DFT (LDA) run on NiAl (CsCl structure) Σ3 (112)[1-10] STGB containing Co substituted for Ni, number of solute atoms per unit GB area = 2.49 nm⁻² (remark: the solute's site lies off the boundary plane; the functionals differ on the solute's moment) finished: m_Co, magnetic moment of the Co solute = 0.00 μ_B